## double perovskite barium magnesium tungstate in Fm-3m, no. 225, point defect Mg_i⁰, 30 atoms/cell
r²SCAN results
remark: doubtful
computed largest Eg near the Fermi energy: 2.385 eV